First-principles data

## gas-phase negative ion formation via e⁻ + IrHCl3 → IrHCl2 + Cl⁻
PBE0-D3(BJ)//ωB97X-D3(BJ) results
remark: not checked against measurements
thermochemical reaction threshold ΔE(0 K): -1.06 eV

## the gas-phase dissociative ionization e⁻ + Sb(SH)2 → Sb(SH)⁺ + SH + 2 e⁻
r2SCAN-D4//ωB97X-D3(BJ) results
remark: not checked against measurements
thermochemical reaction threshold ΔE(0 K): 10.37 eV

## gas-phase dissociative ionization e⁻ + SbCl2(OMe) → SbCl(OMe) + Cl⁺ + 2 e⁻
B2GP-PLYP-D3(BJ)//ωB97X-D3(BJ) results
remark: not checked against measurements
thermochemical reaction threshold ΔE(0 K): 16.41 eV

## gas-phase electron-impact dissociative ionization e + TeO2Cl → TeOCl⁺ + O + 2e
r2SCAN-D4//ωB97X-D3(BJ) results
remark: not checked against measurements
thermochemical reaction threshold ΔE(0 K): 11.72 eV

## gas-phase dissociative ionization e⁻ + LaCl2(NHMe) → LaCl(NHMe) + Cl⁺ + 2 e⁻
PBE0-D3(BJ)//ωB97X-D3(BJ) results
remark: not checked against measurements
thermochemical reaction threshold ΔE(0 K): 18.31 eV

## gas-phase dissociative ionization e⁻ + SiMe2 → SiMe⁺ + CH3 + 2 e⁻
ωB97M-V//ωB97X-D3(BJ) results
remark: not checked against measurements
thermochemical reaction threshold ΔE(0 K): 10.01 eV

## gas-phase electron-impact dissociative ionization e + AsOF3 → AsOF2⁺ + F + 2e
B2GP-PLYP-D3(BJ)//ωB97X-D3(BJ) results
remark: not checked against measurements
thermochemical reaction threshold ΔE(0 K): 15.20 eV

## gas-phase ion-pair formation e⁻ + n-C6H14 → CH3CHCH2CH2CH2CH3⁺ + H⁻ + e⁻, parent molecule: hexane
B2GP-PLYP-D3(BJ)//ωB97X-D3(BJ) results
remark: not checked against measurements
thermochemical reaction threshold ΔE(0 K): 10.55 eV

## the gas-phase dissociative ionization e⁻ + SiBrI → SiI⁺ + Br + 2 e⁻
r2SCAN-D4//ωB97X-D3(BJ) results
remark: not checked against measurements
thermochemical reaction threshold ΔE(0 K): 10.99 eV

## gas-phase DEA channel TiCl2(OH)2 + e⁻ → TiCl2(OH) + OH⁻
PBE0-D3(BJ)//ωB97X-D3(BJ) results
remark: not checked against measurements
thermochemical reaction threshold ΔE(0 K): 2.69 eV

## gas-phase dissociative ionization e⁻ + CoCp(C2H4)2 → Co(C2H4)2 + Cp⁺ + 2 e⁻
ωB97M-V//ωB97X-D3(BJ) results
remark: not checked against measurements; the double hybrid and the other functionals disagree; spin-contaminated
thermochemical reaction threshold ΔE(0 K): 11.05 eV

## H⁺ fragment ion production via e⁻ + RuH(CO)4 → Ru(CO)4 + H⁺ + 2e⁻ in the gas phase
r2SCAN-D4//ωB97X-D3(BJ) results
remark: not checked against measurements
thermochemical reaction threshold ΔE(0 K): 15.96 eV

## dipolar dissociation (DD) channel e⁻ + TiF2(OH)2 → [OH]⁻ + [TiF2(OH)]⁺ + e⁻ (gas phase)
ωB97M-V//ωB97X-D3(BJ) results
remark: not checked against measurements
thermochemical reaction threshold ΔE(0 K): 11.41 eV

## gas-phase electron-impact dissociative ionization ScH + e⁻ → Sc⁺ + H + 2e⁻
r2SCAN-D4//ωB97X-D3(BJ) results
remark: not checked against measurements; a ground state's spin is unsure; an electronic state is unsure
thermochemical reaction threshold ΔE(0 K): 8.69 eV

## dissociative electron attachment to gas-phase MoFCl yielding MoCl⁻ + F
PBE0-D3(BJ)//ωB97X-D3(BJ) results
remark: not checked against measurements; a ground state's spin is unsure
thermochemical reaction threshold ΔE(0 K): 3.82 eV

## gas-phase ion-pair formation e⁻ + Ir(acac)(C2H4) → Ir(acac)⁻ + C2H4⁺ + e⁻, acac: acetylacetonato
r2SCAN-D4//ωB97X-D3(BJ) results
remark: not checked against measurements; a ground state's spin is unsure
thermochemical reaction threshold ΔE(0 K): 12.03 eV

## gas-phase electron-impact dissociative ionization SnI + e⁻ → Sn⁺ + I + 2e⁻
CCSD(T)//ωB97X-D3(BJ) results
remark: not checked against measurements
thermochemical reaction threshold ΔE(0 K): 9.80 eV

## the gas-phase dissociative electron attachment e⁻ + Zn(allyl)Cl → Zn(allyl)⁻ + Cl
r2SCAN-D4//ωB97X-D3(BJ) results
remark: not checked against measurements
thermochemical reaction threshold ΔE(0 K): 3.36 eV

## the gas-phase dissociative ionization e⁻ + WO2(OMe)2 → WO(OMe)2 + O⁺ + 2 e⁻
r2SCAN-D4//ωB97X-D3(BJ) results
remark: not checked against measurements
thermochemical reaction threshold ΔE(0 K): 20.99 eV

## gas-phase ion-pair formation e⁻ + dmamp → (CH3)2NCH2C(CH3)2⁺ (rearranged) + O⁻ + e⁻, parent molecule: 1-dimethylamino-2-methyl-2-propoxyl radical
r2SCAN-D4//ωB97X-D3(BJ) results
remark: not checked against measurements
thermochemical reaction threshold ΔE(0 K): 8.25 eV

## the gas-phase dissociative ionization e⁻ + SnH3(tBu) → SnH3⁺ + tBu + 2 e⁻
PBE0-D3(BJ)//ωB97X-D3(BJ) results
remark: not checked against measurements
thermochemical reaction threshold ΔE(0 K): 9.97 eV

## the gas-phase dissociative ionization e⁻ + Co(SiH3)(CO)3 → Co(SiH3)(CO)2 + CO⁺ + 2 e⁻
ωB97M-V//ωB97X-D3(BJ) results
remark: not checked against measurements; the double hybrid and the other functionals disagree; a ground state's spin is unsure
thermochemical reaction threshold ΔE(0 K): 15.35 eV

## gas-phase DEA channel SnCl2(OH) + e⁻ → SnCl2 + OH⁻
ωB97M-V//ωB97X-D3(BJ) results
remark: not checked against measurements
thermochemical reaction threshold ΔE(0 K): 0.13 eV

## gas-phase dissociative ionization e⁻ + AlMe2(OH) → AlMe2 + OH⁺ + 2 e⁻
B2GP-PLYP-D3(BJ)//ωB97X-D3(BJ) results
remark: not checked against measurements
thermochemical reaction threshold ΔE(0 K): 18.52 eV